Simulation summary

W3ReS7Te [P3m1]
functional: rev-vdW-DF2
calculated band gap: 0.00 eV

hafnon (hafnium(IV) silicate), -0.5% uniaxial deformation along [001]
functional: r²SCAN
calculated band gap: 6.02 eV
measured: unstrained HfSiO4 (amorphous): band gap 6.0 eV

Ag2Zn5Al [Pbam]
functional: SevenNet-0 (machine-learned potential)
ΔHf: -0.06 eV atom⁻¹

Mn3Pt2Fe3 [R-3m], at 4.5 GPa
functional: HISS
remark: not the ground state; doubtful: the cells may be in different spin or electronic states, so their differences needn't come from the stated change
magnetization M: 2.81 μB per atom

Cd5Mg2Te7 [R3m], -2.4% uniaxial deformation along [0001]
functional: mTASK
hole effective mass mh* harmonically averaged over directions: 0.397 m₀

PtNi7 [P-6m2]
functional: LDA
lowest optical phonon frequency at Γ (imaginary shown as negative): 112.9 cm^-1

Ag2CdSiSe2Te2 [Cm]
functional: vdW-DF-cx
remark: doubtful: it includes the strain energy of another functional's geometry
energy relative to the Fmm2 ordering: -5.861 meV atom⁻¹

PbCd3S3Se [R3m], at 4 gigapascals
functional: PBEsol
V/N: 26.0 Å3/atom

C2H5O3Re [P21/c]
functional: HSE06+D3
distance from oxygen to the closest atom in its first coordination shell: 1.704 Å
longest O bond length in the first coordination shell: 1.707 Å

Ru4RhNi [P3m1]
functional: PET-OMat-S (machine-learned potential)
remark: without LO-TO splitting
highest Γ-point phonon frequency: 266 cm^-1

LaIrAl6 [P4/mmm]
functional: PBEsol
V/N: 19.2 Å3/atom

C2N2O2Se [Pnma], at 1 gigapascals
functional: HSE06+D3(BJ)
calculated smallest direct gap: 3.058 eV

monoclinic indium orthoniobate
functional: PBEsol
me*: 1.09 m₀

8H-carborundum, (11-20) plane strained biaxially by -2.4%
functional: mBJ
me*: 0.42 m₀
measured: unstrained SiC (α, wurtzite, P63mc): electron mass 0.6 m_e

Al2B3N3P2 [R3m]
functional: rev-vdW-DF2
V/N: 10.3 Å3/atom

InAl3P2SbAs [Cm], +2% biaxial strain in the (100) plane
functional: PET-MAD-S 1.6+D3(BJ) (machine-learned potential)
energy relative to the unstrained structure: 8.332 meV atom⁻¹
average in-plane stress (tensile positive): 2.728 GPa